First-principles data

FeAl<sub>3</sub> intermetallic in P4<sub>2</sub>/mnm, (111) face, no spin by r2SCAN+rVV10 (remark: may be polar) => surface energy 2.03 J/m²
NbW4 in R-3m, (01-12) surface by DFT (r2SCAN) => surface energy 3.63 J/m²
Co<sub>2</sub>Lu<sub>2</sub>P<sub>2</sub>N in C2/m, (40-1) face by DFT (r2SCAN) => surface energy 1.04 J/m²
spinel CdDy<sub>2</sub>S<sub>4</sub>, (100) face by DFT (r2SCAN) => surface energy 0.68 J/m²